Computed values

Formula, Case, Functional, Work function [eV]
NiFe, "(101) film, about 10 Å thick ({111} on the underlying cubic axes)", DFT (r2SCAN), 4.93